Calculations on ZrSi$_2$Ge (I4/mmm) with rev-vdW-DF2 yield a formation energy per atom of -0.20 eV/atom.
Calculations on BaNiCu$_2$ (R3m) with r2SCAN meta-GGA yield a formation energy per atom of -0.01 eV/atom.
With r2SCAN meta-GGA, we obtain for MoSbAs (C2/m) a formation energy per atom of -0.02 eV/atom.
Calculations on TiMoAl$_2$ (Imm2) with MACE-MPA-0 (machine-learned potential) yield a formation energy per atom of -0.28 eV/atom.